Simulation summary

Q: What does r2SCAN give for a (V_N + 2F) defect near the interface of Si₃N₄ on the polar surfaces of GaN (1.4 Å into the amorphous Si3N4 from interface 2, the N face, (000-1), of GaN against Si3N4) (remark: one site in one model; not checked against measurements)?
A: The binding energy (positive if bound) relative to 2 separate atoms of interstitial F 4.7 Å into the amorphous Si3N4 (Fermi level at the VBM of GaN) is 5.76 eV, the binding energy (positive if bound) relative to 2 separate atoms of interstitial F 4.7 Å into the amorphous Si3N4 (Fermi level at mid-gap of GaN) is 3.28 eV and the binding energy (positive if bound) relative to 2 separate atoms of interstitial F 4.7 Å into the amorphous Si3N4 (Fermi level at the CBM of GaN) is 1.82 eV.